DFT results

RhCl(PF3)2···CH3OH precursor complex on the gas-phase oxidative-addition pathway to RhH(CH3O)Cl(PF3)2, calculated as a singlet / PBE0-D3(BJ)//ωB97X-D3(BJ) (remark: not checked against measurements) / ΔH_298 with respect to the isolated reactants: -108.3 kJ mol⁻¹
amorphous InGaZnO4 of low density (5.53 g/cm³), In atom (neighbours O at 2.14, 2.16, 2.20, 2.25 and 2.45 Å; H at 1.80 Å; nearest metal Ga at 3.10 Å; 1.8 Å from the defect) at an O vacancy holding one H (charge -1; as H on metal; the missing O was bonded to 2 In and 1 Zn; nearest metals In at 2.0 Å, In at 2.1 Å, Zn at 2.7 Å, Zn at 3.5 Å and In at 3.6 Å) / r2SCAN ΔSCF (remark: not checked against measurements; a learned potential made the glass; it may ionize in a larger cell; metals trap two of the electrons, and in HSE06 such forms are almost never as stable as charge +1; without the cell's charged background, about 0.2 eV higher per unit of positive charge) / In 3d XPS binding energy shift vs. the mean over In atoms in the defect-free film: 0.10 eV